formula, space group, system, method, remark, result
MnZnO2, "I41/amd, #141", -, PBE, -, ρ 5.880 g/cm³; avg. NN distance rNN 2.175 Å; unit-cell parameter a 4.403 Å; c lattice constant 8.876 Å; average nearest-neighbor distance at the 6-coordinate Zn site 2.190 Å
ε-Ag3Sn, Pmmn, -1.6% uniaxial strain along [001], LDA, -, electronic DOS in a window of about ±0.2 eV centered on the Fermi energy 0.256 states/eV per atom; E_strained − E_unstrained 0.816 meV atom⁻¹; σ_uniaxial (tensile > 0) -1.110 GPa
NbOBrI, -, "sheet, +0.75% biaxial strain in its plane", PBEsol, -, VBM depth below vacuum 5.51 eV
TiSiO4, "I-4, #82", -, GW (G0W0 from PBE), -, calculated bandgap energy 7.10 eV
PdNi2, "P-3m1, #164", "+2% uniaxial strain along [0001], other dimensions held", PBEsol, "doubtful: the run may have ended in a false, metastable or unconverged electronic or spin state", net magnetic moment μ 0.00 μB per atom
BaSr2Cl6, "P-6, #174", -3% biaxial strain in the (0001) plane, PBEsol, -, conduction-band effective mass 0.55 m_0
CoNiAl, "P3m1, #156", -0.75% biaxial strain in the (10-10) plane, MACE-MPA-0 (machine-learned potential), -, volume per atom 11.8 Å³ per atom
Al2PAs, R3m, +0.5% biaxial strain in the (0001) plane, PBEsol, without LO-TO splitting, maximum zone-center phonon frequency (no LO-TO splitting) 414 cm⁻¹
RuPtNi2Si4, "Pm, #6", -, PBE, -, electronic DOS in a window of about ±0.2 eV centered on the Fermi energy 0.357 states/eV per atom
Cd3SeTe2, "Imm2, #44", +0.75% biaxial strain in the (010) plane, HSE06@PBE, -, calculated smallest direct gap 1.212 eV
W2MoO9, "Cmmm, #65", "-4.5% biaxial strain in the (010) plane, other dimensions held", PBE, -, calculated smallest direct gap 1.012 eV
Ga2B2N3P, "P3m1, #156", on the lattice of Al2B2N3P, PBE+D3(BJ), -, electronic DOS in a window of about ±0.2 eV centered on the Fermi energy 0.211 states/eV per atom